Computed values

NiAu$_{7}$ (Fm$\bar{3}$m) / PET-OMat-S (machine-learned potential) / volume 17 Å³/atom
NbNi$_{3}$ (Pmmn), under biaxial strain of +1.6% in the (010) plane / rev-vdW-DF2 / density of states within about 0.2 eV of the Fermi level 0.668 states/eV per atom / energy relative to the unstrained cell 7.778 meV/atom / mean in-plane stress, positive in tension 6.279 GPa
PtTiCuAl$_{3}$ (Pmm2) / HISS / calculated band gap 0.0 eV
TiRh2Ge2 (I4/mmm), +1% biaxial strain in the (001) plane / PET-OMat-S (machine-learned potential) / lowest optical phonon at the zone centre (negative if imaginary) 40.02 cm⁻¹
Sn$_{2}$HfGeAs$_{4}$ (Cm) / PET-MAD-S 1.6 (machine-learned potential) / volume 29 Å³/atom
Ag5Cu3 (P4/mmm), +0.75% uniaxial strain along [110] / EAM (force field) / lowest optical phonon at the zone centre (negative if imaginary) 51.58 cm⁻¹
Nb2W2CN3 (Pm) / DFT-PBEsol / bulk modulus 369 GPa
palladium silicide (Pd$_{2}$Si) (I4/mmm) / DFT-r2SCAN / density of states within about 0.4 eV of the Fermi level 0.442 states/eV per atom / highest zone-centre vibration of the computed cell 352.0 cm⁻¹